DFT results

LDA predicts that SnPbSi6 (R3m) (on the lattice of SnGeSi6) has a bulk modulus B of 102 GPa.

PBEsol predicts that orthorhombic HfZr₂VO₈ (Amm2, no. 38) has a volume of 10.6 Å3/atom.

PBE gives rhombohedral PbFe₂SnO₆ (R3, no. 146) a reciprocal of the direction-averaged inverse hole effective mass of 1.740 m0 and a maximum site-projected spin moment of 3.748 μ_B.

GFN1-xTB (tight binding) gives Ti4MoN5 (C2/m) (-2% biaxial strain in the (001) plane) a total energy per atom referenced to zero strain of 7.977 meV per atom and a mean in-plane stress σ_∥ (positive = tensile) of -6.843 GPa.